Calculated properties

Within PBEsol, the band of the umbrella of CH3 bonded to O (one mode per cell) at the reacting site before the step OMe* → O* + CH3* (earlier: OMe is adsorbed alone) on bare Mo(110) surface (1.1 nm² supercell) (remark: not checked against measurements) is found to have an IR intensity per cell with the field normal to the surface of 6.1 km/mol.
The band of the Pt-C stretch of CH3 bonded to Pt (one mode per cell) at the reacting site after the step Pt(MeCp)Me3 → Pt(MeCp)Me2* + Me* on Ru(0001), with a quarter layer of O in hcp hollows (2×2) (1.0 nm² cell) was studied in r2SCAN+rVV10 (remark: not checked against measurements; the product may have lower forms), where its IR intensity per cell with the field normal to the surface equals 0.8 km/mol.
The band of the antisymmetric Si-C stretch of CH3 bonded to Si (mixed with the rock of CH3 bonded to Si; one mode per cell) at the reacting site before the step O-SiMe3* + GaMe3 → O-GaMe2* + SiMe4 (earlier: SiMe3(NMe2) binds at O-H and loses NMe2 as HNMe2) on low-cristobalite SiO2(101) (single-silanol coverage: 4.9 nm⁻²) (1.6 nm² supercell) was studied in rev-vdW-DF2 (remark: not checked against measurements; less sure, as it couples to atoms that were held), where its IR intensity per cell with the field normal to the surface equals 0.1 km/mol.
The band of the wag of NH2 bonded to Si (the lower in wavenumber of 2 such; one mode per cell) at the reacting site after the step N-H* + SiMe3(NMe2) → N-SiMe3* + HNMe2 on Si(100)-(2×1) with coadsorbed NH2 and H (one pair per dimer, all NH2 along one edge of the dimer row) (1.2 nm² supercell) was studied in PBEsol (remark: not checked against measurements; the product may have lower forms; rough, from few k-points), where its infrared intensity per cell, sum of the two in-plane polarizations equals 430 km/mol.